At the DFT-PBEsol level, Si substituting for B in KBO2 [R-3c] (1 in 12) shows a substitution energy E_sub of 2.8 eV.